Computed values

Formula	Symmetry	Method	Remark	Energy of mixing from Co5Ni3B4 and Fe5Ni3B4 in the Amm2 structure [meV/atom]
Fe3Co2Ni3B4	Cm	DFT (r2SCAN)	doubtful: it includes the strain energy of another functional's geometry	-13.15